Calculated properties

| Formula | Case | Method | Remark | net Ir deposition per ALD cycle at 400 °C [atoms/nm²] |
|---|---|---|---|---|
| thermal ALD of Ir on Ir(111) from Ir(CH2CHCHCH2)Cp, then O2, then H2 | doses: 10 Pa for 2 s then 100 Pa for 10 s then 100 Pa for 10 s, with 5 s purges | a mean-field microkinetic model on rev-vdW-DF2 (worse than guessing on published processes) | this model missed its lab check; the model has no sink for the precursor's carbon, so any that stays limits growth; etching; that may be false, as this functional puts deposition too far uphill; the outcome rests on a by-product's vapour pressure, which is very unsure; etching may be this functional's error | -4.9 |